DFT results

TiSiO4 (space group #65), (001)-plane biaxial strain: +1%; DFT (PBE); lowest optical phonon at the zone centre (negative if imaginary) -83.55 cm⁻¹
SrPbTi2O6 (space group Pmm2), -2.25% biaxial strain in the (010) plane, other dimensions held; DFT (PBEsol); energy relative to the unstrained cell 13.80 meV/atom; mean in-plane stress, positive in tension -8.383 GPa